m-hafnium oxide, (C_{O}–V_{O}) defect complex, on the O site with 4 Hf neighbours at a mean 2.20 Å and the O site with 3 Hf neighbours at a mean 2.08 Å, net spin 0 μB at charge 0 and 1 μB at charge -1 / DD-r²SCAN / total mass-weighted distortion ΔQ (0/-1): 3.33 amu^½ Å / maximum ionic displacement between the 0 and -1 charge states: 0.16 Å